Q: What does the study of a defect (r2SCAN+rVV10, against HSE06's band edges, with one trapped carrier's self-interaction removed) give for N on O's site in RuO4 (P-43n)?
A: The dopant E_form (mid-gap Fermi level) is 2.83 eV.

Q: What does the study of a defect (r2SCAN+rVV10, against HSE06's band edges) give for lithium substituting for zinc in orthorhombic CdSeTe4Zn4 (Imm2)?
A: The dopant E_form (mid-gap Fermi level) is 0.02 eV.

Q: What does the study of a defect (r2SCAN, against HSE06's band edges, with one trapped carrier's self-interaction removed) give for lithium substituting for zinc in cubic MgSe4Zn3 (P-43m)?
A: The dopant E_form (mid-gap Fermi level) is 0.07 eV.

Task: estimate the the study of a defect (r2SCAN+rVV10, against HSE06's band edges) result for lithium substituting for zinc in monoclinic CdSe3Zn2 (Cc).
Answer: dopant E_form (mid-gap Fermi level) 0.11 eV

Task: estimate the the study of a defect (r2SCAN, against HSE06's band edges) result for B on Si's site in 10H-SiC (P3m1).
Answer: dopant E_form (mid-gap Fermi level) 1.51 eV

Task: estimate the the study of a defect (r2SCAN, against HSE06's band edges) result for zinc substituting for indium in tetragonal AlIn2P3 (I-4m2).
Answer: dopant E_form (mid-gap Fermi level) 0.05 eV

Q: What does the study of a defect (r2SCAN+rVV10, against HSE06's band edges, with one trapped carrier's self-interaction removed) give for lithium substituting for magnesium in trigonal CdMg4Se5 (P3m1)?
A: The dopant E_form (mid-gap Fermi level) is 0.06 eV.

Q: What does the study of a defect (r2SCAN, against HSE06's band edges, with one trapped carrier's self-interaction removed) give for calcium substituting for neodymium in orthorhombic Nd3O7Ta (C222_1)?
A: The dopant E_form (mid-gap Fermi level) is -0.18 eV.